Computed values

Y6Al3O2 in I4/mmm, on the lattice of Y6In3O2; SevenNet-l3i5 (machine-learned potential); G_VRH: 16.81 GPa; isotropic Young's modulus in the Voigt–Reuss–Hill (VRH) scheme: 45.72 GPa; elastic stiffness c11: 97.19 GPa; elastic stiffness c12: 68.46 GPa; elastic stiffness c13: 29.27 GPa; elastic stiffness c33: 67.18 GPa
hexagonal Mg₃Y₃PtCuAl in P6̄, no. 174; MACE-MPA-0 (machine-learned potential); G_VRH: 27.34 GPa; isotropic Young's modulus in the Voigt–Reuss–Hill (VRH) scheme: 71.40 GPa; elastic stiffness c11: 93.95 GPa; elastic stiffness c12: 32.06 GPa; elastic stiffness c13: 56.64 GPa; elastic stiffness c33: 73.70 GPa
cubic Ti₇Co in Pm3̄, no. 200; EAM (force field); G_VRH: 21.33 GPa; isotropic Young's modulus in the Voigt–Reuss–Hill (VRH) scheme: 59.80 GPa; elastic stiffness c11: 207.4 GPa; elastic stiffness c12: 47.87 GPa; elastic stiffness c44: 4.89 GPa; VRH Poisson's ratio: 0.401
orthorhombic Fe₅Pt₆Ni in Cmmm, no. 65; PET-OMat-S (machine-learned potential); G_VRH: 83.55 GPa; isotropic Young's modulus in the Voigt–Reuss–Hill (VRH) scheme: 219.2 GPa; VRH Poisson's ratio: 0.311; speed of sound (longitudinal, polycrystalline): 4.509 km s⁻¹; transverse wave speed cT in a polycrystalline solid: 2.359 km s⁻¹; Debye temperature from elastic constants: 326.7 K
hexagonal Ni₃In₂Bi in P6/mmm, no. 191, P6/mmm chemical order, 33% hetero-pairs; MACE-MPA-0 (machine-learned potential); G_VRH: 33.91 GPa; isotropic Young's modulus in the Voigt–Reuss–Hill (VRH) scheme: 89.22 GPa; maximum zone-centre vibrational frequency of the computational cell: 212.5 1/cm; VRH Poisson's ratio: 0.316; speed of sound (longitudinal, polycrystalline): 3.702 km s⁻¹; transverse wave speed cT in a polycrystalline solid: 1.922 km s⁻¹
monoclinic Al₂TaNbO₈ in P2, no. 3; MACE-MPA-0+D3(BJ) (machine-learned potential); G_VRH: 88.99 GPa; isotropic Young's modulus in the Voigt–Reuss–Hill (VRH) scheme: 231.9 GPa; VRH Poisson's ratio: 0.303; speed of sound (longitudinal, polycrystalline): 7.143 km s⁻¹; transverse wave speed cT in a polycrystalline solid: 3.797 km s⁻¹; Debye temperature from elastic constants: 582.1 K
rhombohedral LuSbO₃ in R3m, no. 160; MACE-MPA-0 (machine-learned potential); G_VRH: 33.78 GPa; isotropic Young's modulus in the Voigt–Reuss–Hill (VRH) scheme: 89.44 GPa; maximum zone-centre vibrational frequency of the computational cell: 691.8 1/cm; VRH Poisson's ratio: 0.324; speed of sound (longitudinal, polycrystalline): 4.406 km s⁻¹; transverse wave speed cT in a polycrystalline solid: 2.249 km s⁻¹
monoclinic Ti₃Rh₆MnFe₂ in C2/m, no. 12; PET-OMat-S (machine-learned potential) (remark: not the ground state); G_VRH: 71.90 GPa; isotropic Young's modulus in the Voigt–Reuss–Hill (VRH) scheme: 187.9 GPa; VRH Poisson's ratio: 0.306; speed of sound (longitudinal, polycrystalline): 5.304 km s⁻¹; transverse wave speed cT in a polycrystalline solid: 2.802 km s⁻¹; Debye temperature from elastic constants: 386.8 K
trigonal InGa₂B₃As₆ in P3m1, no. 156; PET-OMat-S (machine-learned potential); G_VRH: 40.88 GPa; isotropic Young's modulus in the Voigt–Reuss–Hill (VRH) scheme: 104.1 GPa; elastic stiffness c11: 121.8 GPa; elastic stiffness c12: 32.54 GPa; elastic stiffness c13: 55.04 GPa; elastic stiffness c33: 183.7 GPa
Ca2SmIr in Cmcm; SevenNet-0 (machine-learned potential); G_VRH: 12.40 GPa; isotropic Young's modulus in the Voigt–Reuss–Hill (VRH) scheme: 32.58 GPa; VRH Poisson's ratio: 0.313; speed of sound (longitudinal, polycrystalline): 2.795 km s⁻¹; transverse wave speed cT in a polycrystalline solid: 1.457 km s⁻¹; Debye temperature from elastic constants: 156.1 K
trigonal ordered Hf₀.₅Zr₀.₅Cr₂ in P3̄m1, no. 164; MACE-MPA-0 (machine-learned potential); G_VRH: 44.53 GPa; isotropic Young's modulus in the Voigt–Reuss–Hill (VRH) scheme: 123.8 GPa; elastic stiffness c11: 262.7 GPa; elastic stiffness c12: 154.2 GPa; elastic stiffness c13: 152.7 GPa; elastic stiffness c33: 241.7 GPa
trigonal KAcFeH₆ in P3m1, no. 156; PET-OMat-S (machine-learned potential); G_VRH: 24.40 GPa; isotropic Young's modulus in the Voigt–Reuss–Hill (VRH) scheme: 55.16 GPa; elastic stiffness c11: 108.7 GPa; elastic stiffness c12: 29.69 GPa; elastic stiffness c13: 3.73 GPa; elastic stiffness c33: 17.84 GPa
monoclinic InSe in C2/m; rVV10; G_VRH: 15.70 GPa; isotropic Young's modulus in the Voigt–Reuss–Hill (VRH) scheme: 39.79 GPa; total-energy difference E − E_P63/mmc: 10.81 meV per atom; VRH Poisson's ratio: 0.267
orthorhombic HgZn₂Te₃ in Imm2, no. 44; Stillinger-Weber (force field); G_VRH: 17.77 GPa; isotropic Young's modulus in the Voigt–Reuss–Hill (VRH) scheme: 47.48 GPa; VRH Poisson's ratio: 0.336; speed of sound (longitudinal, polycrystalline): 3.308 km s⁻¹; transverse wave speed cT in a polycrystalline solid: 1.644 km s⁻¹; Debye temperature from elastic constants: 176.6 K
rhombohedral Zn₂SbTi₃O₈ in R3̄m, no. 166, cell parameters taken from Zn₂SbNi₃O₈; PET-OMat-S (machine-learned potential); G_VRH: 28.66 GPa; isotropic Young's modulus in the Voigt–Reuss–Hill (VRH) scheme: 81.93 GPa; elastic stiffness c11: 215.9 GPa; elastic stiffness c12: 152.3 GPa; elastic stiffness c13: 208.6 GPa; elastic stiffness c33: 317.6 GPa
KYNiCl6 in P312; PET-OMat-S (machine-learned potential); G_VRH: 7.80 GPa; isotropic Young's modulus in the Voigt–Reuss–Hill (VRH) scheme: 20.33 GPa; elastic stiffness c11: 39.19 GPa; elastic stiffness c12: 16.87 GPa; elastic stiffness c13: 11.05 GPa; elastic stiffness c33: 16.60 GPa